Calculated properties

orthorhombic ordered Ta₀.₅Nb₀.₅P (space group Imm2)
functional: PBE
unit-cell parameter a: 3.333 Å
b: 3.347 Å
unit-cell edge length c: 11.42 Å
mass per unit volume: 8.752 g cm⁻³
mean NN distance: 2.536 Å
minimum distance between any two atoms: 2.536 Å

monoclinic BiAgO₂ (space group C2/m)
functional: HSE06
calculated bandgap: 2.1 eV

copper (Cu), (110) surface plane, 18.9 Å film
functional: PBEsol
calculated bandgap: 0.0 eV
lab value: bulk Cu (Fm-3m): band gap 0 eV (a metal, no gap)

hexagonal LiNa₂SbO₄ (space group P6̄m2), V_O (q = 0) defect (next to 1 Sb), under -1% of biaxial strain in the (0001) plane (on the ordered crystal's own axes), 32-atom cell
functional: HSE06
remark: doubtful
calculated widest gap in the density of states around EF: 0.800 eV

NiRu, (101) surface slab, about 8 Å thick ({111} on the underlying cubic axes), with Ag for the outermost Ni
functional: LDA
electron work function: 5.0 eV

Ti3CN2 (space group Immm), (001) surface, 13.5 Å film
functional: WC
electron work function: 2.7 eV

monoclinic ordered Hf₀.₅Zr₀.₅S₂ (space group C2/m), two-dimensional (2D) nanosheet, 3 layers
functional: rev-vdW-DF2
ionization energy: 6.6 eV

tetragonal BiOCl (space group P4/nmm), sheet, 1 layer
functional: revTPSS
electron affinity χ: 4.7 eV

SnGe2N4 (space group P21/m), (010) surface, 4.8 Å film
functional: SCAN
remark: doubtful: it includes the strain energy of another functional's geometry
surface energy: 2.0 J/m2

Ge₃H, two-dimensional (2D) nanosheet, with Br for the outermost H
functional: PBE
ionization energy: 5.1 eV

Ge2NI (space group Pmn21), sheet, 1 layer
functional: rev-vdW-DF2
E_f: 0.1 eV/atom

TiTaAl4 (space group P2/m), (100) surface, 18.1 Å film
functional: PBE
electron work function: 4.1 eV

tetragonal Ni₂ScSi₂ (space group I4/mmm), Si_Ni (q = 0) defect, 25-atom cell
functional: r2SCAN
DOS within ~0.4 eV of EF: 0.491 states/eV per atom

antifluorite disodium oxide, (111) surface plane, 12.8 Å film
functional: PBEsol
mean NN distance: 2.396 Å
slab thickness between the outermost nuclei: 11.21 Å
minimum distance between any two atoms: 2.395 Å

trigonal Te (space group P3221), (0001) surface, 9.9 Å film
functional: LDA
surface energy: 0.6 J/m2

hcp Cd (space group P63/mmc), (10-11) surface, 9.5 Å film
functional: LDA
remark: doubtful: the cells may differ in a second way, such as a distortion that only some of them made, so their differences needn't come from the stated change
electron work function: 4.3 eV
lab value: Cd (P63/mmc): work function 4.22 eV (polycrystal or average over low-index faces)